Calculated properties

Crystal, Space group, Case, Method, Result
HfZrS3Te, Cm, "2D slab, 5 ML", LDA, computed E_g 0.00 eV
indium aluminum nitride (InAlN2), Cm, "(010) surface, film thickness 5.0 Å", BLYP+D3, valence band maximum below the vacuum level 4.79 eV
Bi4Sb4S6Te3Se3, Pm, -, PBE+D3(BJ), mean separation ⟨d⟩ between selenium and its 3 closest neighbors 2.959 Å; mean separation ⟨d⟩ between tellurium and its 3 closest neighbors 3.061 Å
ZrSSe, P3m1, "sheet, 3 layers", PBE+D3(BJ), E_vac − E_CBM 5.29 eV